adsorbate-free Cu(111), C atom (bonded to 3 H and C; one of 2 alike) of intact adsorbed acetone, areal coverage of 1.14 per square nanometer by r2SCAN on r2SCAN+rVV10 geometries -> Q_Bader of C (ground state) -0.08 e, q_Bader(C) with the core hole (hole charge included) -1.14 e, Bader electrons gained by the adsorbate upon core-hole creation (overestimates the charge transfer) 0.55, initial-state ΔBE(C 1s) range across like atoms (max − min) 0.20 eV
gaseous fluorotrimethylsilane (SiMe3F), C atom (bonded to 3 H and Si; one of 3 alike), isolated molecule by r2SCAN on r2SCAN+rVV10 geometries -> Q_Bader of C (ground state) -0.69 e, q_Bader(C) with the core hole (hole charge included) -1.38 e
hydroxylated α-Al2O3(0001), with 15.3 bridging OH per nm², C atom (in C6H6N; bonded to N and 2 C) of the adsorbed product of the step OH* + aniline → NHPh* + H2O, coverage 0.73 per nm² by r2SCAN on r2SCAN+rVV10 geometries (remark: the product may have lower forms) -> Q_Bader of C (ground state) 0.44 e, q_Bader(C) with the core hole (hole charge included) -0.85 e, Bader electrons gained by the adsorbate upon core-hole creation (overestimates the charge transfer) 0.15
hydroxylated monoclinic HfO2(-111), with 2.3 terminal OH and 2.3 bridging OH per nm², C atom (in C12H30HfN3; bonded to 2 H, N, C and Hf) of the adsorbed product of the step O-H* + Hf(NEt2)4 → O-Hf(NEt2)3* + HNEt2, coverage 0.76 per nm² by r2SCAN on r2SCAN+rVV10 geometries (remark: the product may have lower forms) -> Q_Bader of C (ground state) 0.24 e, q_Bader(C) with the core hole (hole charge included) -0.83 e, Bader electrons gained by the adsorbate upon core-hole creation (overestimates the charge transfer) 0.18
wurtzite AlN, C-for-Al substitution (C_{Al}), charge +1, atom: C with 4 N at 1.57 to 1.59 Å, part of the defect by DFT-r2SCAN -> QTAIM atomic charge of C in the ground state 0.99 e
SiC (#216), C on Si's site at the extrinsic stacking fault on (111), charge state 0 by DFT-r2SCAN -> net atomic charge of C from Bader analysis, site nearest the fault plane 0.09 e, shortest interatomic distance from C at the site adjacent to the fault plane (closest site) 1.676 angstrom, QTAIM charge of C at a site remote from the fault 0.08 e, C nearest-neighbour distance far from the fault plane 1.681 angstrom, relaxation volume Ω_rel in the bulk-like region distant from the fault -9.6 Å^3
a-SiO2 with CH3 bonded to surface Si at 4.1 groups/nm², C atom (in a molecule with no bond to the surface; bonded to 3 H and C; 3.5 Å above the adsorbate-free surface's top heavy atom; one of 2 alike) of intact adsorbed (3-aminopropyl)triethoxysilane, areal coverage of 0.69 per square nanometer by r2SCAN on r2SCAN+rVV10 geometries (remark: one small patch, and a learned potential made the glass) -> Q_Bader of C (ground state) 0.00 e, q_Bader(C) with the core hole (hole charge included) -1.10 e, Bader electrons gained by the adsorbate upon core-hole creation (overestimates the charge transfer) 0.04, initial-state ΔBE(C 1s) range across like atoms (max − min) 0.06 eV
NH2/NH-terminated β-Si3N4(0001) with 6.0 NH2 nm⁻² and 6.0 NH nm⁻², C atom (bonded to 3 H and C; one of 2 alike) of intact adsorbed AlMe2(OiPr), areal coverage of 0.67 per square nanometer by r2SCAN on r2SCAN+rVV10 geometries -> Q_Bader of C (ground state) 0.02 e, q_Bader(C) with the core hole (hole charge included) -1.11 e, Bader electrons gained by the adsorbate upon core-hole creation (overestimates the charge transfer) 0.07